First-principles data

RuMoN2 (space group R-3m), at 4 GPa
functional: PET-OMat-S (machine-learned potential)
volume: 9.7 Å³/atom